At the GGA-PBEsol level, Ga4Al3InAs4Sb4 (space group Cm) shows a mixing energy relative to GaAlAsSb and GaInAsSb in the P2/m structure of 0.410 meV/atom.

At the SevenNet-l3i5 (machine-learned potential) level, Ti4FeZn (space group P4/mmm) shows a formation energy per atom of -0.24 eV per atom.

According to GGA-PBEsol, a lutetium dopant on an yttrium site in YTaN2 (space group P63/mmc) (sublattice concentration 1/8) has a substitutional energy of -0.22 eV.

According to r²SCAN, a LuB2C(100) slab (space group Pbam) (t_film = 13.3 Å) has a near-Fermi-level density of states (DOS, window half-width ≈ 0.2 eV) of 0.179 states/eV per atom.

At the HSE level, the (100) surface of In2GaAsSb2 (space group I-4m2) (6.6 Å film) shows an electron affinity of 4.30 eV.

According to GGA-PBEsol, a ZnBi2O4(010) slab (space group C2/m) (t_film = 5.1 Å) has a specific surface energy of 0.74 J/m².

According to r²SCAN, an ordered Zr0.75Ti0.25As(11-20) slab (space group P3m1) (t_film = 9.3 Å) has a near-Fermi-level density of states (DOS, window half-width ≈ 0.2 eV) of 0.571 states/eV per atom.

According to DFT-LDA, a MoReS2Te2(110) slab (space group Imm2) (t_film = 5.0 Å) has a near-Fermi-level density of states (DOS, window half-width ≈ 0.2 eV) of 0.342 states/eV per atom.

At the HSE level, Li substituting for In in TiAl3-type Pd3In (space group I4/mmm) (1 in 8) shows a near-Fermi-level density of states (DOS, window half-width ≈ 0.4 eV) of 0.341 states/eV per atom.

According to r2SCAN+SOC, the (010) surface of Ba2CN2I2 (space group C2/m) (4.7 Å film) has an electron affinity of 1.68 eV.

At the SevenNet-l3i5 (machine-learned potential) level, Sc3CuZnCd2Si2 (space group Amm2) shows an arithmetic mean of the Voigt and Reuss shear moduli of 32.15 GPa, a modulus of elasticity (Hill average) of 86.46 GPa, a highest Γ-point phonon frequency of the simulation cell of 284.0 cm-1, a mixing energy relative to Sc3CuZn3Si2 and Sc3CuCd3Si2 in the P-62m structure of 1.392 meV/atom, a Hill-averaged Poisson ratio of 0.344 and a speed of sound (longitudinal, polycrystalline) of 4.960 km s⁻¹.

At the r²SCAN level, brannerite UTi2O6 shows a highest spin moment of any atom of 1.876 Bohr magnetons.

According to r²SCAN, a WCr2(001) slab (space group I4/mmm) (t_film = 13.2 Å) (remark: doubtful) has a near-Fermi-level density of states (DOS, window half-width ≈ 0.2 eV) of 0.556 states/eV per atom, a spin polarisation of the electronic states near the Fermi level of 29.19 % and a highest spin moment of any atom of 2.846 Bohr magnetons.

According to MACE-MPA-0 (machine-learned potential), Mo12Rh3Pb (space group Fm-3) has an atomic volume of 16.0 A^3/atom.

According to r²SCAN, a ZrIrPdAl(110) slab (space group F-43m) (t_film = 4.5 Å) has a specific surface energy of 1.56 J/m².

At the r²SCAN level, neutral interstitial oxygen in Mg4RhNi (space group I422) (24-atom supercell) shows a near-Fermi-level density of states (DOS, window half-width ≈ 0.4 eV) of 0.404 states/eV per atom.